Formula, Case, Theory, Remark, Result
melt-quenched amorphous InGaZnO₄ (quench rate 270 K/ps), "Ga atom (bonded to 5 O at 1.92 to 2.04 Å), defect-free, quenched sample 7", r2SCAN with semicore states, such values missed their lab check; a learned potential made the glass, nuclear quadrupole coupling constant C_Q of ⁷¹Ga 17.9 MHz
a-SiO₂ with OH coverage of 4.1 nm⁻², "C atom (in C11H24N3Zr; bonded to H, 2 C and Zr; one of 5 alike) of reacted ZrCp(NMe2)3 (turned into C11H24N3Zr (with H from the slab, on O)), coverage 0.69 per nm²", r2SCAN ΔSCF on r2SCAN+rVV10 geometries, "its lab check passed, but had no case like this; one small patch, and a learned potential made the glass; the surface is metastable, as it has a lower form; other products may be lower", "EB(C 1s) (adsorbate-free surface E_vac = 0, calibrated to one experimental line) 289.73 eV"